crystal, method, remark, result
interface between gold(001) and trigonal boria-structured boron oxide (01−11), r2SCAN+rVV10, this method failed a lab check: a work of adhesion's change between two substrates, ideal work of separation (W_sep) 0.350 J/m²; W_adh (upper limit 2 × metal surface energy) 0.349 J/m²; contact angle 139 degrees
cadmium telluride (110) (F-43m)/magnesium silicide (110) (Fm-3m), r2SCAN+rVV10 with HSE06 band edges, -, valence-band edge of CdTe above that of Mg2Si -0.860 eV; conduction-band edge of CdTe above that of Mg2Si -0.107 eV
bismuth ruthenate (100) (Fd-3m)/tungsten(100) (Im-3m), r2SCAN+rVV10, -, separation work 4.04 J/m²; smallest cross-interface atomic separation 1.90 angstrom; contact potential 0.444 eV
"β-(In0.25Ga0.75)2O3/β-Ga2O3 heterojunction, pseudomorphic on β-In0.25Ga1.75O3(010)", a dielectric-dependent hybrid + spin-orbit coupling, -, conduction-band edge of β-Ga2O3 above that of β-(In0.25Ga0.75)2O3 0.398 eV; theoretical energy gap of β-(In0.25Ga0.75)2O3 4.45 eV; theoretical energy gap of β-Ga2O3 4.86 eV